| crystal | symmetry | system | theory | remark | result | expt. |
|---|---|---|---|---|---|---|
| HfSnO4 | R-3m | - | DFT (PBEsol) | - | ΔH_f -2.51 eV per atom | - |
| wurtzite gallium nitride | P63mc | - | PET-OMat-S+D3(BJ) (machine-learned potential) | - | lowest zone-centre optic mode frequency (negative when imaginary) 143.1 1/cm | - |
| rhenium sulfide selenide | P-6m2 | - | DFT-LDA | doubtful: it includes the strain energy of another functional's geometry | ΔH_f -0.30 eV per atom | - |
| PdNiSi2 | Pmc21 | (100) plane strained biaxially by +2% | DFT (PBEsol) | - | average DOS within approximately ±0.2 eV of the Fermi level 0.302 states/eV per atom; E_strained − E_unstrained 4.648 meV per atom; avg. in-plane stress (+ = tension) 1.553 GPa | - |
| Be2LuN2Cl | P-6m2 | - | PW91 | - | electron effective mass 0.93 m_e | - |
| BiSbTe3 | R3m | P = 3 GPa | PBE+D3(BJ) | - | volume per atom 30.5 A^3/atom | - |
| molybdenum diselenide | - | two-dimensional (2D) nanosheet, ε_biax = -2% in plane | DFT-LDA | - | calculated lowest direct band-gap energy E_dir 1.855 eV | - |
| GeSc2TiO6 | R3 | (0001) plane strained biaxially by -1% | PET-OMAD-S+D3(BJ) (machine-learned potential) | - | E_strained − E_unstrained 1.904 meV per atom; avg. in-plane stress (+ = tension) -2.603 GPa | - |
| tetragonal WO3 | P4/ncc | - | DFT (PBEsol) | doubtful | electron effective mass 0.26 m_e | WO3 (P21/c): electron mass = 0.9 m_e (298 K, approximate value) |
| InGaGe | P63/mmc | - | PET-OMat-S (machine-learned potential) | doubtful: it relaxed to a cell whose proportions differ from the given one's by over 8% | volume per atom 24.9 A^3/atom | - |
| Sb2AlAs3 | I-4m2 | - | DFT (PBE) | - | average DOS within approximately ±0.2 eV of the Fermi level 0.336 states/eV per atom | - |
| SnBeS2 | Cm | - | MACE-MPA-0+D3(BJ) (machine-learned potential) | - | lowest zone-centre optic mode frequency (negative when imaginary) 118.5 1/cm | - |
| zinc-blende cadmium sulphide | - | +1.5% uniaxial deformation along [001] | WC | - | calculated lowest direct band-gap energy E_dir 0.945 eV | unstrained CdS (sphalerite, F-43m): band gap = 2.4 eV |
| GaInO3 | R3c | +3% biaxial strain in the (0001) plane, other dimensions held | DFT (PBE) | - | avg. in-plane stress (+ = tension) 11.15 GPa | - |
| VTiNbO6 | Cm | - | DFT (PBE) | - | length of lattice vector a 14.52 Å; lattice parameter b 3.021 Å; length of lattice vector c 4.813 Å; density ρ 4.529 g/cm^3; mean nearest-neighbor separation 1.950 Å; conventional unit cell angle β 91.70 deg | - |
| SiSn | Fm-3m | - | SevenNet-l3i5 (machine-learned potential) | - | ΔH_f 0.35 eV per atom | - |
| Ge3Si13 | Cm | +1.6% biaxial strain in the (001) plane | DFT (PBEsol) | - | hole effective mass m_h* harmonically averaged over directions 0.182 m_e | - |
| GeSSe | P3m1 | - | rev-vdW-DF2 | - | second-order elastic constant C44 9.73 GPa | - |
| ZrMo5N6 | C2/m | (001) plane strained biaxially by +0.8% | DFT (r2SCAN) | - | length of lattice vector a 15.11 Å; lattice parameter b 2.927 Å; length of lattice vector c 5.698 Å; density ρ 8.637 g/cm^3; mean nearest-neighbor separation 2.169 Å; smallest first-neighbour distance of nitrogen 2.148 Å | - |
| Hf2VSe6 | - | two-dimensional (2D) nanosheet, ε_biax = +1% in plane | PET-OMat-S (machine-learned potential) | - | E_strained − E_unstrained 1.698 meV per atom; mean in-plane stress (σ_xx + σ_yy)/2 (negative in compression) 0.691 N/m | - |
| PTO | I4/mcm | P = 8 GPa | DFT (PBE) | - | change in cell volume -4.155 % | - |
| niobium phosphide | P-6m2 | (0001) plane strained biaxially by +0.5% | SCAN | - | average DOS within approximately ±0.2 eV of the Fermi level 0.224 states/eV per atom; average v_F 3.501 10⁵ m/s; E_strained − E_unstrained 0.604 meV per atom; avg. in-plane stress (+ = tension) 1.451 GPa | - |
| defect chalcopyrite CdGa2S4 | I-4 | -1.5% uniaxial strain along [100] | HSE06@PBE | - | calculated lowest direct band-gap energy E_dir 3.136 eV | unstrained CdGa2S4 (thiogallate, I-4): smallest direct gap = 3.25 eV (300 K, forbidden transition, optical) |
| MnAu | Pm-3m | - | PET-OMat-S (machine-learned potential) | not the ground state | volume per atom 16.6 A^3/atom | - |